DFT results

According to optB88-vdW, Co3NiMn4 (space group Im-3m) has a net moment of 2.12 μB per atom.
According to rSCAN, Heusler VNi2Sn (space group Fm-3m) has a net moment of 0.54 μB per atom.
At the GGA-PBEsol level, gamma′-GaNi3 shows a net moment of 0.19 μB per atom. In the lab, GaNi3 (Pm-3m) shows a saturation moment per atom of 0.029 μB (doped with 0.1 at.% Fe; printed per Fe atom, magnetization).
At the rSCAN level, AlCo2La (space group R-3m) shows a net moment of 0.76 μB per atom.